Simulation summary

Mg₂CoO₄ (magnesium cobalt oxide) in #227 by r2SCAN+U => average electron effective mass 6.20 m_0
RhBiP (rhodium bismuth phosphide) in #14 by r2SCAN => plasma frequency ωp 0.67 eV, rms Fermi velocity ⟨v_F²⟩^(1/2) 2.80 ×10⁵ m/s, resistivity–mean free path product (ρλ) 330 ×10⁻¹⁶ Ω m², minimum unscreened plasma frequency 0.60 eV, maximum plasma frequency 0.75 eV, resistivity–mean free path product along the best axis 278 ×10⁻¹⁶ Ω m²
CsLi3Sn4Br12 in Im-3 by r2SCAN+rVV10 => occupied Br 4p band center relative to the valence band maximum -3.27 eV
Zr9Al4O3 in P63/mmc by r2SCAN => unscreened Drude plasma frequency ħω_p 1.80 eV, lowest principal unscreened plasma frequency 1.64 eV, lowest plasmon excitation energy 15.58 eV, solar absorptance of an opaque sample 45 %, daylight transmission at 10 nm thickness 21 %, hyperbolic spectral bandwidth Δ(ħω) 0.00 eV
Ca₃Hf₂ZrAs₆ (calcium hafnium zirconium arsenide) in #12 by r2SCAN => magnitude of e²qQ/h at the Zr site 8.11 MHz, highest pure quadrupole resonance frequency of zirconium 2.43 MHz
TlBiCdCl6 in P-31c by r2SCAN + SOC => valence-band spin-splitting energy 0.00 meV, valence-band spin-splitting coefficient α 0.00 eV Å, conduction band spin-splitting energy 0.00 meV, linear spin-splitting coefficient of the conduction band 0.00 eV Å
NaUSiO₅ in #15 by r2SCAN+U => 6d orbital population per U atom (occupied states) 1.6, occupied U 6d band center relative to the valence band maximum -4.09 eV, 5f orbital population per U atom (occupied states) 2.5, occupied U 5f band center relative to the valence band maximum -1.55 eV, 3p orbital population per Si atom (occupied states) 0.9, occupied Si 3p band center relative to the valence band maximum -4.65 eV
Zn(H₂PO₄)₂·2H₂O in #14 by r2SCAN + SOC => r2SCAN-calculated gap including spin-orbit effects 5.70 eV
intermetallic Mg₆Ag₂Al in #71 by r2SCAN => unscreened Drude plasma frequency ħω_p 4.91 eV, lowest principal unscreened plasma frequency 4.66 eV, lowest plasmon excitation energy 10.46 eV, localized surface plasmon resonance quality factor −ε1/ε2 at 633 nm 1.7, solar absorptance of an opaque sample 17 %, daylight transmission at 10 nm thickness 21 %
Ruddlesden–Popper Na₂Gd₂Ti₃O₁₀ by HSE06 => theoretical band gap 3.67 eV
La₄SbTeSe₂ in #74 by r2SCAN+rVV10 => λ at the reflectance dip 700 nm, reflectance at the dip 14 %
intermetallic Sr₃CaMg₈ in #160 by r2SCAN (remark: metallic, and in good metals electrons carry most of the heat) => B/G 1.56, P-wave velocity VP 4.80 km/s, shear wave velocity 2.82 km/s, average speed of sound 3.13 km/s, TD 298 K, κL,min 0.59 W/m·K
Sc₂NbMn₅B₂ (scandium niobium manganese boride) in #127 by r2SCAN => 2p orbital population per B atom (occupied states) 2.8, centre of gravity of the occupied B 2p states with respect to the Fermi energy -3.46 eV
intermetallic Mn₃Co in #63 by r2SCAN => DOS at EF 0.46 per eV per atom
SrAg3Al2 in Pnma by r2SCAN => magnitude of e²qQ/h at the Al site 3.21 MHz, highest pure quadrupole resonance frequency of aluminum 0.902 MHz
intermetallic BaMgGa₂Al in #119 by r2SCAN => mean atomic volume 23.9 Å3/atom
Co(SO4)2 in C2/m by r2SCAN + SOC => magnetic anisotropy energy density 0.20 MJ/m³, MCA energy 0.17 meV per magnetic atom
C₂H₄N₄O in #14 by r2SCAN+rVV10 => convex hull distance ΔE_hull 300 meV per atom, cohesive energy Ec 4.38 eV/atom, theoretical density 1.61 g/cm^3
LaRu₂Sb₂ (lanthanum ruthenium antimonide) in #139 by r2SCAN => plasma frequency ωp 3.54 eV, rms Fermi velocity ⟨v_F²⟩^(1/2) 4.92 ×10⁵ m/s, resistivity–mean free path product (ρλ) 20.8 ×10⁻¹⁶ Ω m², minimum unscreened plasma frequency 2.71 eV, maximum plasma frequency 4.79 eV, resistivity–mean free path product along the best axis 12.2 ×10⁻¹⁶ Ω m²
C₁₃H₁₆O₄ in #2 by r2SCAN+rVV10 => convex hull distance ΔE_hull 186 meV per atom, cohesive energy Ec 4.79 eV/atom, theoretical density 1.39 g/cm^3
BaCdV₂O₇ (barium cadmium vanadium oxide) in #62 by r2SCAN => electron density-of-states effective mass 7.1 m_0, effective DOS Nc (T = 300 K) 4.7e+20 cm^-3, energy separation to the next conduction band 0.00 eV, hole mass 3.5 m_0, density-of-states mass md* for holes 5.2 m_0, Nv at 300 K 3e+20 cm^-3
KAgSn2I6 in R3 by r2SCAN+rVV10 => 5p orbital population per Sn atom (occupied states) 1.7, 5p orbital population per I atom (occupied states) 5.4, occupied I 5p band center relative to the valence band maximum -2.51 eV
La₂Pd₄GaGe₃ (lanthanum palladium gallium germanide) in #115 by r2SCAN => Pd–Ge nearest-neighbor distance 2.49 angstrom, Pd–Ga nearest-neighbor distance 2.54 angstrom, La–Pd nearest-neighbor distance 3.33 angstrom
Dy₂Mo₃O₁₀(SeO₃)₂·H₂O in #11 by r2SCAN => Bader partial charge averaged over Dy sites 2.33 e, Bader partial charge averaged over Mo sites 2.83 e, Bader partial charge averaged over H sites 0.63 e, Bader partial charge averaged over Se sites 2.13 e, Bader partial charge averaged over O sites -1.10 e